Computed values

Calculations on V4O3F9 [P1] with r2SCAN+U shifted to the HSE06 gap yield a refractive index in the long-wavelength limit of 1.92, an ion-clamped dielectric constant of 3.69, a refractive index n (λ = 589 nm) of 2.08, a birefringence Δn at long wavelengths of 0.521, a birefringence at 589 nm of 0.736 and a photon energy at which the direct absorption coefficient reaches 1 μm⁻¹ of 2.76 eV.
Calculations on Er<sub>3</sub>PrNa<sub>4</sub>S<sub>8</sub> [R-3m] with r2SCAN shifted to the HSE06 gap yield a refractive index in the long-wavelength limit of 2.22, an ion-clamped dielectric constant of 4.94, a refractive index n (λ = 589 nm) of 2.33, a birefringence Δn at long wavelengths of 0.119, a birefringence at 589 nm of 0.148 and an Abbe no. of 15.
Calculations on MoScO<sub>4</sub>Br [C2/m] with r2SCAN shifted to the HSE06 gap yield a refractive index in the long-wavelength limit of 1.94, an ion-clamped dielectric constant of 3.75, a refractive index n (λ = 589 nm) of 2.00, a birefringence Δn at long wavelengths of 0.040, a birefringence at 589 nm of 0.044 and an Abbe no. of 21.
Calculations on ZnTl<sub>2</sub>K<sub>2</sub>F<sub>6</sub> [C2/m] with r2SCAN shifted to the HSE06 gap yield a refractive index in the long-wavelength limit of 1.66, an ion-clamped dielectric constant of 2.75, a refractive index n (λ = 589 nm) of 1.69, a birefringence Δn at long wavelengths of 0.038, a birefringence at 589 nm of 0.051 and an Abbe no. of 27.